First-principles data

| Crystal | Case | Functional | Remark | Core-level Hf 4f7/2 binding-energy shift (relative to the substrate's own line) [eV] |
|---|---|---|---|---|
| OH-terminated m-HfO₂(001) (7.6 bridging OH nm⁻²) | surface Hf atom (bonded to 6 O, and to F of the adsorbate; 1.1 Å below the adsorbate-free surface's top heavy atom) beside intact adsorbed MoF6, surface coverage 0.95 nm⁻² | PBEsol ΔSCF on r²SCAN+rVV10 geometries | its lab check passed, but had no case like this; at best metastable, as a reacted form is lower; less sure for a transition metal in a compound | 0.42 |